Calculated properties

* reconstructed amorphous Al2O3 with F, one impact of a neutral 25 eV Ar atom, θ = 0°, impact point 0.1 Å from the uppermost Al atom, impact parameter 0.84 Å to an F at +1.3 Å and 0.10 Å to an Al at 0 Å relative to the top, T_s = 0 K, depth positive below the highest host atom, negative above: r2SCAN molecular dynamics (remark: one trajectory, not a mean; a learned potential made the glass) kinetic energy of the projectile (at 63.4 fs) 1.36 eV, kinetic energy of the projectile (at 91.9 fs) 0.93 eV, kinetic energy of the projectile (at 120.9 fs) 1.17 eV, kinetic energy of the projectile (at 146 fs) 1.20 eV, kinetic energy of the projectile (at 173.7 fs) 1.17 eV
* baddeleyite-type hafnium oxide, Ba(Hf)-W(Hf), charge state 0: r²SCAN (remark: such values missed their lab check) initial-state O 1s binding-energy shift from the perfect crystal (one atom 4.2 Å from the defect's centre) -0.54 eV
* pristine (100) face of MgO, ordered monolayer of the amine C6H7N (R-NH2 → RNH2*, R = phenyl), molecules packed at 3.25 per nm², 2 to a cell: rev-vdW-DF2 (remark: this kind of calculation missed its lab check) monolayer thickness (from the uncoated surface's top atom to the molecules', not counting H) 4.8 Å
* amorphous Ga-Zn-O with Ga:Zn = 2:1, O atom (neighbours Ga at 1.79 Å (which has 4 O), Ga at 1.83 Å (4 O), Zn at 1.96 Å (4 O)), quenched, defect-free, sample ID 4, 1 eV broadening applied, energy calibrant: measured ZnO peak: LAK with a full core hole on r2SCAN geometries (remark: not checked against measurements; a learned potential made the glass) peak cross-section of the O K-edge absorption (1st of 2 peaks) 1.25 Mb, peak cross-section of the O K-edge absorption (2nd of 2 peaks) 0.51 Mb